Simulation summary

crystal, symmetry, system, method, remark, result
bixbyite In2O3, "Ia-3, cubic", "O_i-Mo_In associate, charge 0, C1 symmetry, local vibrational mode: the highest of 6", PBEsol at r²SCAN's lattice, "its lab check passed, but had no case like this", wave number within the harmonic approximation 766 1/cm
gaseous Ti(NMe2)3(O2CH), -, name: tris(dimethylamido)(formato)titanium, ωB97M-V//ωB97X-D3(BJ), -, nitrogen 2p content of the orbital vacated by vertical electron removal 64 %; hydrogen 1s content of the orbital vacated by vertical electron removal 16 %; titanium 3d content of the orbital vacated by vertical electron removal 13 %; hole-orbital RMS radius (vertical ionisation) 1.6 Å
adsorbate-free Al(111), -, "N atom (in NH2; bonded to 2 H, and to 2 Al of the surface) of the adsorbed product of the step NH3 → NH2* + H* (NH3 dissociates at a bond to H), adsorption density 0.91 nm⁻²", RPBE ΔSCF on r²SCAN+rVV10 geometries, not checked against measurements; the product may have lower forms, work-function-corrected N 1s binding energy shift vs. N with 3 bonded H neighbours in NH3 vapour (Φ of the adsorbate-free surface added) -3.02 eV
amorphous InGaZnO4, -, "O atom (bonded to 1 In, 1 Ga and 2 Zn; 3.60 Å from the defect) at an O vacancy (charge +2; the missing O was bonded to 1 In, 1 Ga and 2 Zn; nearest metals Zn at 2.2 Å, Zn at 2.4 Å, Ga at 2.5 Å, In at 2.6 Å and Ga at 3.5 Å)", HSE06 on r²SCAN geometries, "such values missed their lab check; a learned potential made the glass; the sign means little, as η is near 1", ¹⁷O quadrupolar coupling constant C_Q -0.96 MHz
adsorbate-free Ru(0001), -, "C atom (bonded to 2 H, C and Si) of intact adsorbed Si(nPr)(OMe)3, adsorption density 0.63 nm⁻²", PBEsol ΔSCF on r²SCAN+rVV10 geometries, "its lab check passed, but had no case like this", "C 1s BE (vs. E_F, one-point calibration to experiment) 284.27 eV"
zinc-blende SiC, -, "Mo_Si, total spin moment of 1 μB in the +1 charge state and 2 μB in the 0 charge state", HSE06 hybrid DFT, "from an extrapolated curve; such barriers missed their lab check, and real ones can be far lower", "classical hole trapping barrier from configuration-coordinate potential energy curves, defect charge 0 before capture 0.68 eV"
PdSi, "Pnma, orthorhombic", "freestanding 0.57-nm-diameter nanowire oriented along the [010] direction, 6 atoms/cell, cell formula Pd3Si3", RPBE on rescaled r²SCAN geometries, -, smeared DOS at E_F (Fermi level inside the gap) 0.283 states/(eV atom)
Ti2N, P42/mnm, "dissolved Rh, rich limits set by the pure elements or spontaneous vacancies, ignoring other compounds", optB86b-vdW on r²SCAN geometries, the same calculation in r2SCAN missed its lab check, "Q (V_Ti mechanism, equilibrium, Ti-rich, from the most stable site) 5.62 eV; equilibrium activation energy Q for diffusion via Ti vacancies in the N-rich limit, measured from its lowest-energy site 3.44 eV"
amorphous 2:3:1 indium-gallium-zinc oxide, -, "O atom (bonded to 3 Ga; 2.53 Å from the defect) at an O vacancy (charge +2; the missing O was bonded to 2 In, 1 Ga and 1 Zn; nearest metals In at 2.1 Å, Ga at 2.2 Å, In at 2.3 Å, Zn at 2.6 Å and In at 3.2 Å)", r2SCAN meta-GGA, such values missed their lab check; a learned potential made the glass, ¹⁷O quadrupolar coupling constant C_Q 4.59 MHz; asymmetry parameter η of the electric field gradient tensor 0.34
reaction HCOOH* → HCO* + OH* on Ir(111) precovered with 2.5 Me-amd per nm², -, "1.61 nm² cell, Me-amd: N,N'-dimethylacetamidinate", r²SCAN+rVV10//rev-vdW-DF2, the same calculation in rev-vdW-DF2 missed its lab check on clean surfaces' barriers; any barrier to entering the layer is left out, E_TS relative to the gas-phase reactant -0.74 eV
amorphous 5:1:6 indium-gallium-zinc oxide, -, "O atom (of a hydroxyl; neighbours Zn at 1.94 Å (which has 4 O), In at 2.14 Å (5 O); H at 0.976 Å; 0.98 Å from the defect) at interstitial H (charge -1; as a hydroxyl; nearest metals Zn at 2.3 Å, In at 2.5 Å, Ga at 2.8 Å, In at 3.0 Å and Zn at 3.2 Å)", r2SCAN meta-GGA, "such values missed their lab check; a learned potential made the glass; it may ionize in a larger cell; metals trap two of the electrons, and in HSE06 such forms are almost never as stable as charge +1; includes a lasting rearrangement of the glass", ¹⁷O quadrupolar coupling constant C_Q 6.84 MHz; asymmetry parameter η of the electric field gradient tensor 0.65
gas-phase oxidative addition of N2H4 to Ir(CH2CHCH2)(CO)3 to form Ir(CH2CHCH2)(NH2)2(CO)3, -, -, PBE0-D3(BJ)//ωB97X-D3(BJ), the same calculation in ωB97M-V missed its lab check on transition metals' reaction enthalpies, molar reaction enthalpy Δ_rH at T = 298 K -12.9 kJ mol⁻¹
ordered Hf0.5Zr0.5O2, "Pc, monoclinic", "V_Zr-W_Hf associate, ferroelectric orthorhombic phase with alternating (001) planes of Hf and Zr, q = 0", r2SCAN meta-GGA, such values missed their lab check, "O 1s BE shift vs. defect-free bulk in the initial-state approximation (single atom 2.8 Å from the defect centre, higher-valued of 2 environments at this distance) 2.03 eV; initial-state O 1s core-level binding-energy shift relative to the perfect crystal (single atom 3.1 Å from the defect center, lower value of the 2 inequivalent sites at that distance) -0.53 eV; O 1s BE shift vs. defect-free bulk in the initial-state approximation (single atom 3.1 Å from the defect centre, higher-valued of 2 environments at this distance) 0.69 eV; O 1s initial-state CLS (binding-energy scale, perfect-crystal reference) of one atom at a distance of 3.6 Å from the defect centre 0.64 eV; O 1s initial-state CLS (binding-energy scale, perfect-crystal reference) of one atom at a distance of 3.7 Å from the defect centre -0.07 eV; O 1s initial-state CLS (binding-energy scale, perfect-crystal reference) of one atom at a distance of 3.9 Å from the defect centre 0.28 eV"
cubic GaP, -, "Sn_P, charge 0, spin 1/2, about C1 symmetry, nucleus: P with 4 Ga at 2.34 to 2.37 Å, 3.91 Å from the atom with the most spin", HSE06 hybrid DFT, the isotropic part lacks core polarization, ³¹P principal hyperfine coupling constant (smallest in magnitude) 19.5 MHz; ³¹P hyperfine parameter A_yy (principal value of intermediate magnitude) 21.9 MHz; ³¹P A-tensor principal component of greatest magnitude 88.2 MHz
AlSb, "F-43m, cubic", "Si substituting for Sb at the Sb core of a 30° Shockley partial, Burgers vector 1/6⟨112⟩, line along ⟨110⟩, glide plane (111), core structure: glide set, with its core atoms paired along the line, one defect per 17.5 Å of line", HSE06 on r²SCAN geometries, not checked against measurements, most stable charge state at the dislocation core with the Fermi level at mid-gap -1 e; most stable charge state in the bulk with the Fermi level at mid-gap -1 e
gaseous NiCl2(NHMe2), -, name: dichloro(dimethylamine)nickel, CCSD(T)//ωB97X-D3(BJ), not checked against measurements, vertical IE 9.82 eV; vertical first electron affinity 1.94 eV; electron affinity (adiabatic) 2.02 eV; E(neutral) − E(anion) at the anion's equilibrium geometry 2.20 eV